DFT results

PBE run on LaThTc4 (0001) (space group P-3m1), alternative termination finished: surface energy σ = 1.2 J/m²
r2SCAN run on CoIrZnGa (space group F-43m) finished: ρ_calc = 12.65 g/cc, energy relative to the most stable decomposition products = 78 meV atom⁻¹, cohesive energy = 4.27 eV/atom, electronic DOS g(EF) = 0.32 per eV per atom